Simulation summary

With PBEsol, we obtain for the (010) surface plane of ScIn2GaN4 (Cm) (thickness t = 6.4 Å) a surface energy σ of 1.78 J m-2.